Simulation summary

When a bilayer of ZrSSe (S-Zr-Se from the bottom) on ZrSSe (Se-Zr-S from the bottom) midway between AcB CaB and AcB AbC stacking (stacking written from the bottom layer up, anion sites capitalized) is calculated with optB86b-vdW (remark: not checked against measurements; sensitive to the choice of valence shells), the energy relative to AcB CaB stacking is 11.95 meV per unit cell and the interlayer distance between facing atomic planes is 3.079 Å.
When a bilayer of SnSSe (S-Sn-Se from the bottom) on SnSSe (Se-Sn-S from the bottom) in AcB BcA stacking (stacking written from the bottom layer up, anion sites capitalized) is calculated with rev-vdW-DF2 (remark: not checked against measurements; sensitive to the choice of valence shells), the energy relative to AcB CaB stacking is 95.02 meV per unit cell and the interlayer distance between facing atomic planes is 3.697 Å.